crystal & space group & method & result \\
\hline
SrCaBi$_3$ & Pnna & r2SCAN+rVV10 & mean Sr Bader volume 21.5 Å^3; mean Ca Bader volume 15.8 Å^3; mean Bi Bader volume 42.9 Å^3 \\
HfTa4Ru5 & P4/mmm & r2SCAN & magnetisation μ$_{0M}$ 0.006 T; spin polarization P at the Fermi energy 3 % \\
TiVAl$_2$ & P4/mmm & r2SCAN & PDOS(E$_F$) of titanium 3d orbitals per eV per atom of Ti 0.58; PDOS(E$_F$) of vanadium 3d orbitals per eV per atom of V 0.80; PDOS(E$_F$) of aluminum 3p orbitals per eV per atom of Al 0.16 \\
Zr4AlGe & I422 & r2SCAN & bulk resistivity times mean free path along the axis where the product is largest 16.5 ×10⁻¹⁶ Ω m² \\
Y3MnCo8 & R3m & r2SCAN & magnetization M 1.19 μB/atom \\
C$_{12}$H$_{17}$NO$_2$S$_4$ & P$\bar{1}$ & r2SCAN+rVV10 & average electron effective mass 4.20 mₑ \\
RaBi2F8 & C2/m & r2SCAN shifted to the HSE06 gap & refractive index at 589 nm in a direction 44° from the a axis 1.76; n (E ∥ b, λ = 589 nm) 1.77; n(589 nm) at 35° from c 1.77 \\
HfTiO$_4$ & P$\bar{1}$ & r2SCAN & second-order elastic constant C$_{44}$ 57.2 GPa; second-order elastic constant C$_{55}$ 75.8 GPa; second-order elastic constant C$_{66}$ 97.1 GPa; second-order elastic constant C$_{14}$ 27.2 GPa; second-order elastic constant C$_{15}$ 32.0 GPa; second-order elastic constant C$_{16}$ -12.2 GPa \\
FeC4O4·2H2O & R-3 & r2SCAN+U+rVV10 & second-order elastic constant C$_{11}$ 47.5 GPa; second-order elastic constant C$_{12}$ 26.3 GPa; second-order elastic constant C$_{13}$ 38.2 GPa; second-order elastic constant C$_{33}$ 54.4 GPa; second-order elastic constant C$_{44}$ 21.9 GPa; second-order elastic constant C$_{14}$ 7.4 GPa \\
La$_2$IrPdAs$_2$O$_2$ & P$\bar{4}$m2 & r2SCAN & real part of the dielectric constant at a wavelength of 633 nm 7.8; imaginary part of the dielectric constant at a wavelength of 633 nm 1.2 \\
LaY2Sc2 & P4/mbm & r2SCAN & V$_{zz}$ at the Sc nucleus -2.34 ×10²¹ V/m²; asymmetry parameter η of the Sc EFG tensor 0.87; magnitude of the Sc quadrupole coupling constant 12.4 MHz; highest-frequency Sc NQR line 2.45 MHz \\
CsKNbSe$_2$S & C2/m & r2SCAN+SOC & energy separation of the spin-split valence bands 0.00 meV; linear-in-k valence-band spin-splitting parameter 0.00 eV Å; CB spin splitting 0.00 meV; conduction-band spin-splitting coefficient α 0.00 eV Å \\
CePdAsO & P4/nmm & r2SCAN & magnetization M 0.00 μB/atom \\
Zn2Ga3Sn & Cmcm & r2SCAN & absorption cross section per particle volume (C$_{abs}$/V) for a small sphere immersed in water, 400 to 700 nm 3.8 μm²/μm³; absorption cross section per particle volume (C$_{abs}$/V) for a small sphere immersed in water, 700 to 1350 nm 0.93 μm²/μm³ \\
kieserite-type MgSeO4·H2O & C2/c & r2SCAN & V$_{zz}$ at the Mg nucleus 1.29 ×10²¹ V/m²; asymmetry parameter η of the Mg EFG tensor 0.34; magnitude of the Mg quadrupole coupling constant 6.23 MHz; highest-frequency Mg NQR line 1.83 MHz; V$_{zz}$ at the H nucleus 3.10 ×10²¹ V/m²; asymmetry parameter η of the H EFG tensor 0.09 \\
C$_{13}$H$_8$Co$_2$MoO$_7$ & P$\bar{1}$ & HSE06 & theoretical E$_g$^dir 2.38 eV; theoretical band-gap energy (incl. SOC) 2.38 eV \\
KPuSnTe$_3$ & P2$_1$/m & r2SCAN+rVV10 & mean atoms-in-molecules (AIM) charge on K 0.81 e; mean atoms-in-molecules (AIM) charge on Pu 1.59 e; mean atoms-in-molecules (AIM) charge on Sn 0.47 e; mean atoms-in-molecules (AIM) charge on Te -0.96 e \\
Cs$_2$MnGaS$_4$ & Fddd & r2SCAN+rVV10 & electron occupation of the 4p subshell per gallium atom 1.8; electron occupation of the 3p subshell per sulfur atom 4.9; occupied S 3p band centre relative to the VBM -2.35 eV \\
FeIrCuGa & F$\bar{4}$3m & r2SCAN & ε$_2$ at 0.5 eV excluding the intraband (Drude) term 28; ε$_2$ at 0.75 eV excluding the intraband (Drude) term 22; ε$_2$ at 1 eV excluding the intraband (Drude) term 19; ε$_2$ at 1.25 eV excluding the intraband (Drude) term 30; ε$_2$ at 1.5 eV excluding the intraband (Drude) term 20; ε$_2$ at 2 eV excluding the intraband (Drude) term 17 \\
CsCuZrTeS$_2$ & Cmcm & r2SCAN+rVV10 & ε$_2$ at 0.5 eV excluding the intraband (Drude) term 0.60; ε$_2$ at 0.75 eV excluding the intraband (Drude) term 0.74; ε$_2$ at 1 eV excluding the intraband (Drude) term 1.7; ε$_2$ at 1.25 eV excluding the intraband (Drude) term 1.5; ε$_2$ at 1.5 eV excluding the intraband (Drude) term 1.9; ε$_2$ at 2 eV excluding the intraband (Drude) term 7.6 \\
CoPd$_{12}$Zn$_3$ & P4/mmm & r2SCAN & nearest-neighbour Co–Pd distance 2.72 Å; minimum Pd–Pd interatomic distance 2.72 Å; nearest-neighbour Pd–Zn distance 2.72 Å \\
La$_2$NiSi$_2$ & C2/m & r2SCAN & V$_{zz}$ at the Ni nucleus 6.36 ×10²¹ V/m²; asymmetry parameter η of the Ni EFG tensor 0.21; magnitude of the Ni quadrupole coupling constant 24.9 MHz; highest-frequency Ni NQR line 12.5 MHz \\
CH$_2$HgN$_5$ & P2$_1$/c & r2SCAN+rVV10 shifted to the HSE06 gap & n(589 nm) at 16° from c 1.70; refractive index at 589 nm in a direction 30° from the a axis 2.03; n (E ∥ b, λ = 589 nm) 2.13 \\
BaRuGe$_3$ & I4mm & r2SCAN & average volume per atom 21.4 Å³/atom \\